According to DFT (PBE), Sn4Ge3C (space group P-43m) has a mean atomic volume of 26.0 Å3/atom.